a free-standing (010) film of 6 cation layers cut from monoclinic (P21/c) Hf0.5Zr0.5O2, Hf and Zr in alternate planes, with 4 H2O taken up on each face per 27 Å² cell by LDA on r2SCAN+rVV10 geometries (remark: not checked against measurements; some molecules are loosely bound and turn easily; sensitive to the arrangement of H) => magnitude of the vacuum-level offset between the two faces 1.21 eV
free-standing cubic (P4̄3m) ZrO₂(111) slab with 5 cation layers, 2 H₂O(ads) per side per cell, cell area 45 Å² by r2SCAN on r2SCAN+rVV10 geometries (remark: not checked against measurements; the film left that phase as it relaxed, and what it became depends on the search; sensitive to the arrangement of H) => magnitude of the vacuum-level offset between the two faces 0.24 eV
unsupported 6-cation-layer HfO₂ (010) slab cleaved from the monoclinic P21/c phase, 1 H₂O(ads) per side per cell, cell area 26 Å² by HSE06 on r2SCAN+rVV10 geometries (remark: not checked against measurements; sensitive to the arrangement of H) => magnitude of the vacuum-level offset between the two faces 0.31 eV, change in ionization potential relative to the bare film (from the bulk VBM, averaged over both surfaces) -1.32 eV
a free-standing (001) film of 10 cation layers cut from rutile (P42/mnm) TiO2, 2×2 cell, with 4 HCl taken up on each face per 84 Å² cell by r2SCAN+rVV10 (remark: not checked against measurements; sensitive to the arrangement of H) => magnitude of the vacuum-level offset between the two faces 0.02 eV, change in ionization potential relative to the bare film (from the bulk VBM, averaged over both surfaces) 2.05 eV